Calculated properties

formula	space group	case	measured	method	remark	result
chalcostibite CuSbS2	Pnma	interstitial Sb	-	r2SCAN+rVV10 with HSE06 band edges	further charges may be stable	zero-phonon line (ZPL) for hole capture at q = -1 0.89 eV; structural relaxation energy after a defect of charge -1 captures a hole 0.21 eV; average phonon energy ⟨ħω⟩ for hole trapping at a defect of charge -1 18 meV; lower limit of the Huang-Rhys parameter for hole capture at q = -1 11.8; classical hole capture barrier (q = -1) 0.56 eV; luminescence peak if a centre of charge -1 captures a hole radiatively 0.68 eV
full-Heusler AlFeCo2	-	isolated Hf solute atom	-	DFT (r2SCAN)	it replaces Fe; with a chemical potential of -0.5 eV for the replaced atom	solution energy E_sol (elemental solute reference) -0.42 eV
monoclinic Bi2BaB4O10	P21/c	nitrogen incorporated on the oxygen sublattice, Wyckoff site 4e at 0.13, 0.66, 0.4, growth conditions giving the lowest defect formation energy	-	r2SCAN with HSE06 band edges	further charges may be stable	defect formation energy E^f for a mid-gap Fermi level 2.92 eV
CaSnxZr1−xO3 (x = 0.125)	Pnma	configurationally random alloy	-	DFT (r2SCAN)	-	E_form -3.5 eV/atom
rutile-type MnF2	-	-	formation enthalpy -803 kJ/mol, or -2.77 eV/atom (298 K)	r2SCAN+U	-	E_form -3.0 eV/atom
cubic ordered Mg0.25Cd0.75Se	P-43m	antisite cadmium on the magnesium sublattice, defect formation energy minimized over growth conditions	-	r2SCAN+rVV10 with HSE06 band edges	-	formation energy E_f of the defect with charge +2 for a Fermi level at the top of the valence band 0.83 eV; formation energy E_f of the defect with charge 0 for a Fermi level at the top of the valence band -0.03 eV
hexagonal CuEr3SiS7	P63	(11-20)-oriented surface, terminated by Er (out of ErS) over Er, S (out of ErS) and 2 S, from the bulk band edges	-	hybrid DFT (HSE06)	4f levels left out	electron affinity 1.9 eV
paratellurite (TeO2)	-	vacancy on the oxygen sublattice	-	DD-RSH-CAM	further charges may be stable	(0/+2) charge transition level above the VBM 2.27 eV; (0/+2) charge transition level below the CBM 2.67 eV